At the rev-vdW-DF2 level, Mo_2 cluster on Si(100)-(2×1) with H on both dimer atoms, one apiece (most stable structure found, including reactions with the surface) (remark: the same calculation in r2SCAN+rVV10 missed its lab check; an atom lies within the surface; it reacts with the surface, and a lower structure may well be missing) shows a binding energy per atom against isolated adatoms (positive if bound) of 0.67 eV.

According to RPBE, a 3-atom Co cluster on TiN(111), with a full layer of O in the places of the next N (lowest form found, unreacted with the surface) (remark: the same calculation in r2SCAN+rVV10 missed its lab check; rests on an intact structure that is metastable against reacting with the surface; an idealized termination) has a binding energy per atom against isolated adatoms (positive if bound) of 0.22 eV, an energy to detach one atom as an isolated adatom of 1.02 eV, an energy per atom relative to the bulk metal of 2.05 eV and a binding energy per atom against free atoms (positive if bound) of 2.30 eV.